| Formula | Space group | Functional | Refractive index at 589 nm (along a) | Refractive index at 589 nm (along b) | Refractive index at 589 nm (along c) |
|---|---|---|---|---|---|
| C4H16Br6N2Sn | #58 | r2SCAN+rVV10 shifted to the HSE06 gap | 1.79 | 1.81 | 1.83 |